TASK run on oxygen vacancy (V_O) close to the interface between amorphous Al₂O₃ and amorphous InGaZnO₄, d_int = 2.0 Å (in a-Al₂O₃, from interface #1) (remark: one site in one model; one charge is only metastable; a lower structure may be missing; the same calculation in HSE06 missed its lab check) finished: transition level above valence band of amorphous InGaZnO4 (+2/+1) = 2.71 eV
DFT (r2SCAN) run on V_O–F complex near the a-SiO₂/a-InGaZnO₄ interface, model 2, d_int = 0.4 Å (in a-SiO₂, from interface #1) (remark: one site in one model; one charge is only metastable; includes a wider rearrangement of the stack; the same calculation in HSE06 missed its lab check) finished: transition level above valence band of amorphous InGaZnO4 (+1/0) = 3.73 eV, transition level above valence band of amorphous InGaZnO4 (+1/-1) = 2.72 eV
DFT (r2SCAN) run on oxygen vacancy (V_O) close to the interface between amorphous HfO₂ and amorphous InGaZnO₄, 5.2 Å deep in the a-InGaZnO₄ layer measured from interface 2, bonded to 1 Ga and 2 In (remark: one site in one model; one charge is only metastable; includes a wider rearrangement of the stack; not converged with the cell's size; a lower structure may be missing; the same calculation in HSE06 missed its lab check) finished: transition level above valence band of amorphous InGaZnO4 (+2/+1) = 2.61 eV